Calculated properties

Crystal	Space group	Functional	Result	measured
monoclinic NiFe$_{2}$OF$_{6}$	Cc, No. 9	r²SCAN+U	maximum on-site magnetic moment 3.96 Bohr magnetons; magnetisation μ$_{0M}$ 0.00 T; energy gain of the FM state over the most stable alternative spin configuration -91 meV per magnetic atom	-
MnI2	P-3m1	HSE06+D3	maximum on-site magnetic moment 4.59 Bohr magnetons; magnetisation μ$_{0M}$ 0.00 T	ordered moment = 4.6 μB (hexagonal, for Mn, neutron diffraction)
Co9Ni7H4	R3m	r2SCAN	maximum on-site magnetic moment 2.00 Bohr magnetons; magnetisation μ$_{0M}$ 1.26 T; absolute value of the spin polarization at E$_{F}$ 70 %; energy gain of the FM state over the most stable alternative spin configuration 4 meV per magnetic atom	-
monoclinic La$_{2}$Zr$_{3}$Si$_{4}$	P2$_{1}$/c, No. 14	r2SCAN	maximum on-site magnetic moment 0.14 Bohr magnetons; magnetisation μ$_{0M}$ 0.03 T; absolute value of the spin polarization at E$_{F}$ 14 %; energy gain of the FM state over the most stable alternative spin configuration 1 meV per magnetic atom	-